Simulation summary

| compound | symmetry | case | functional | remark | formation energy [eV] |
|---|---|---|---|---|---|
| Y2PtPd5 | Pbam, no. 55 | neutral interstitial Kr, 32-atom simulation cell, with respect to the elemental phases | r2SCAN | doubtful: it includes the strain energy of another functional's geometry | 9.5 |
| NaYO2 | C2/c, no. 15 | neutral Na antisite on the Y site (site 2 of 2), 32-atom simulation cell, with respect to the elemental phases | PBEsol | - | 8.9 |
| LaSc3Zn4 | P4/mmm, no. 123 | neutral native La interstitial, 32-atom simulation cell, with respect to the elemental phases | HSE06 | doubtful: it includes the strain energy of another functional's geometry | 4.0 |
| Sr3AlO4H | I4/mcm | neutral O vacancy, 36-atom cell, from the pure elements | vdW-DF2 | doubtful: it includes the strain energy of another functional's geometry | 6.8 |